First-principles data

Calculations on a (0001) slab of Zr$_{14}$C$_{10}$O$_2$N$_3$ in P$\bar{3}$m1, No. 164 with DFT (r2SCAN) yield a work function of 5.25 eV.
Calculations on MgZr$_{16}$HgC$_8$Te$_6$ in P$\bar{6}$, No. 174 with DFT (r2SCAN) yield a density of 7.23 g/cm³, an energy above competing phases of 36 meV/atom, a cohesive energy of 6.17 eV/atom and a states at Fermi level of 0.29 per eV per atom.
Calculations on Be$_3$(PO$_4$)$_2$ in R3, No. 146 with DFT (r2SCAN) yield a shear modulus of 78 GPa and a Young's modulus of 191 GPa.
Calculations on Bi$_4$Ru$_3$O$_{12}$ in I$\bar{4}$3d, No. 220 with DFT (r2SCAN) yield a formation energy of -0.91 eV/atom.
Calculations on SiTe in R3m with hybrid DFT (HSE06) yield a computed least direct gap of 0.36 eV.
Calculations on BeGaB$_3$O$_7$ in Pnna, No. 52 with hybrid DFT (HSE06) yield a volume of 7.5 Å³/atom.
Calculations on a (001) slab of Ba$_2$HfZrN$_4$ in Pmma, No. 51 with DFT (r2SCAN) (remark: on (001), C next to Ba, H to N) yield an energy of CH4's fragments side by side in r2SCAN of 0.00 eV.
Calculations on LiIn$_2$SbTe$_2$ in I$\bar{4}$m2, No. 119 with r²SCAN+rVV10 yield a bulk modulus of 33 GPa.
With r²SCAN+rVV10, we obtain for LuGaAs$_2$ in P3m1, No. 156 a computed band gap of 0.39 eV.
With DFT (r2SCAN), we obtain for Ti$_2$WC$_3$ in P6$_3$/mmc, No. 194 a formation energy of -0.74 eV/atom.
Calculations on Na2CrO4 in Fddd with DFT (r2SCAN) yield a density of 2.82 g/cm³, an energy above competing phases of -130 meV/atom and a cohesive energy of 4.49 eV/atom. Experiment gives Na2CrO4 (Cmcm) a cohesive energy of 2950.1 kJ/mol (enthalpy of atomisation at 298.15 K). Experiment gives Na2CrO4 (orthorhombic, Cmcm) a density of 2.71 g/cm³.
Calculations on Li2MgSiTe4 in #82 with DFT (r2SCAN) yield a shear modulus of 12 GPa and a Young's modulus of 30 GPa.
With r²SCAN+rVV10, we obtain for CsSc$_3$O$_5$ in C2/m, No. 12 a magnetic moment of 0.00 μB/atom.
With r²SCAN+U, we obtain for the (134) surface of LiNi16IrO18 in Cm (remark: with the H2O split) an adsorption energy of H2O on a metal or metalloid ion of -1.30 eV and an adsorption energy of CO on a metal or metalloid ion less that of H2O of -1.98 eV.
With DFT (r2SCAN), we obtain for Mg$_2$Fe$_3$Ni$_9$P$_7$ in P$\bar{6}$, No. 174 a volume of 11.7 Å³/atom.
Calculations on a (20$\bar{3}$) slab of Ni$_{11}$Mn$_3$O$_{16}$ in C2/m, No. 12 with r²SCAN+U (remark: may be polar) yield a surface energy of 1.47 J/m2.